When orthorhombic Al₂ScN₃ in Pmn2₁ is calculated with DFT (r2SCAN), the bulk modulus B0 is 186 GPa.
When monoclinic ReTi₂Zr₆(310) surface in C2/m is calculated with DFT (r2SCAN), the γ_surf is 1.86 J/m^2.
When monoclinic gallium sesquioxide (temperature: 300) is calculated with Boltzmann equation in r2SCAN, the Tr(κL)/3 at 300 K from DFT (r2SCAN) and the Boltzmann transport equation is 17.77 W/(m K), the lattice thermal conductivity along the least conductive direction at 300 K (r2SCAN) is 13.3 W/(m K), the lattice thermal conductivity anisotropy κ_max/κ_min at 300 K (r2SCAN) is 1.7, the mean fractional phonon linewidth ⟨Γ/ω⟩ at T = 300 K from r²SCAN is 1.3 % and the ratio of coherence conductivity κc to total lattice thermal conductivity κL at 300 K (BTE with the r2SCAN functional) is 2.00 %. Experimentally, it has a thermal conductivity of 21 W/(m K) (β).
When cubic trizinc diphosphide (Zn₃P₂) in Ia3̄ (temperature: 300) is calculated with Boltzmann equation in r2SCAN, the average phonon broadening relative to mode frequency at 300 K from the BTE with the r2SCAN functional is 8.10 %.
When zinc-blende gallium(III) antimonide in F4̄3m is calculated with r2SCAN+rVV10, the mass per unit volume is 5.59 g/cm³, the energy relative to competing phases is -206 meV/atom and the crystal binding energy relative to isolated atoms is 3.12 eV/atom. Measurements on it find a density of 5.6137 g/cm³ (single crystal, 298 K) and a cohesive energy of 2.96 eV per atom (heats of formation).
We ran DFT (r2SCAN) on rhombohedral Nb₂Zr₂C₃O in R3̄m and found that its mass per unit volume is 7.32 g/cm³, its energy relative to competing phases is 104 meV/atom, its crystal binding energy relative to isolated atoms is 7.53 eV/atom and its DOS at the Fermi level is 0.27 per eV per atom.
When orthorhombic Pt₃CaO₆ in Cmmm (gap: HSE06, wavelength: 193, period: 100, width: 30, height: 150) is calculated with r2SCAN with the gap of HSE06, with independent particles, the optical constant n of the film at a wavelength of 193 nm is 2.15 and the thin-film extinction coefficient (k) at λ = 193 nm is 1.36.
When monoclinic Ga₃O₄ in C2/m (temperature: 300) is calculated with DFT (r2SCAN), the r2SCAN BTE lattice thermal conductivity along c at 300 K is 6.75 W/(m K).